Task: estimate the DFT-r2SCAN result for a magnesium–phosphorus defect pair (Mg_Si–P_C) in 4H-silicon carbide (4H polytype, charge 0, Cs but nearly C3v symmetry).
Answer: mean distance from Mg to 2 C neighbours (for the defect's Mg) 2.027 Å and net spin moment 1 μB